Calculated properties

Q: What does DFT (r2SCAN) give for Sc2Zr2SeS5 (space group #6)?
A: The K_0 is 49 GPa.

Task: estimate the PET-MAD-S 1.6 (machine-learned potential) result for ZrTa5Ru6 (space group P2/m).
Answer: K_0 197 GPa

Q: What does PET-MAD-S 1.6 (machine-learned potential) give for Al6AsSb5 (space group C2)?
A: The K_0 is 53 GPa.

Q: What does PET-OMat-S (machine-learned potential) give for HfRuCoAl (space group #44)?
A: The K_0 is 185 GPa.

Task: estimate the PET-OMAD-S (machine-learned potential) result for SnGeCSi5 (space group #16).
Answer: K_0 93 GPa

Task: estimate the DFT-PBEsol result for chalcopyrite ZnSiAs2.
Answer: K_0 75 GPa

Q: What does DFT-PBEsol give for K4Ba4Hg4BiSb3 (space group P-43m)?
A: The K_0 is 26 GPa.

Q: What does DFT-PBEsol give for Pt4CuSn (space group #12)?
A: The K_0 is 222 GPa.

Q: What does DFT (r2SCAN) give for ScAgSnS4 (space group #74)?
A: The K_0 is 71 GPa.

Task: estimate the DFT-PBEsol result for HfZrW2Ag2 (space group #74).
Answer: K_0 173 GPa

Task: estimate the SevenNet-0 (machine-learned potential) result for Cu4ZnHgSn2Se6Te2 (space group #8).
Answer: K_0 48 GPa

Task: estimate the DFT-PBEsol result for Ge4C (space group #166).
Answer: K_0 87 GPa

Q: What does DFT-PBEsol give for SrCuBi (space group #63)?
A: The K_0 is 46 GPa.

Q: What does WC give for TiNiZnIn (space group #216)?
A: The K_0 is 143 GPa.

Q: What does EAM (force field) give for CoNiPt2 (space group #2)?
A: The K_0 is 222 GPa.

Q: What does PET-OMat-S (machine-learned potential) give for YRhSb (space group #216)?
A: The K_0 is 97 GPa.

Task: estimate the MACE-MPA-0+D3(BJ) (machine-learned potential) result for In3GaS4 (space group #8).
Answer: K_0 33 GPa

Task: estimate the PET-OMat-S (machine-learned potential) result for Zr2NiAsP (space group #194).
Answer: K_0 146 GPa

Task: estimate the PET-OMAD-S (machine-learned potential) result for Na2LaSbTeS3 (space group #6).
Answer: K_0 28 GPa

Q: What does PET-OMAD-S (machine-learned potential) give for Ca2RuZn6 (space group #164)?
A: The K_0 is 71 GPa.

Task: estimate the DFT-PBEsol result for Zn3S2Te (space group #156).
Answer: K_0 65 GPa

Task: estimate the BEEF-vdW result for Cd2Sn2PAs3 (space group #5).
Answer: K_0 46 GPa

Task: estimate the DFT (LDA) result for CdZnSiGeAs4 (space group #82).
Answer: K_0 71 GPa

Task: estimate the DFT-PBEsol result for Hf2TiGe2 (space group P4/mbm).
Answer: K_0 145 GPa